| Compound | Space group | Method | Bulk modulus B [GPa] |
|---|---|---|---|
| osmium tetraoxide (OsO4) | No. 121 | rev-vdW-DF2 | 11 |
| Ta4Ru3 | No. 191 | MACE-MPA-0 (machine-learned potential) | 235 |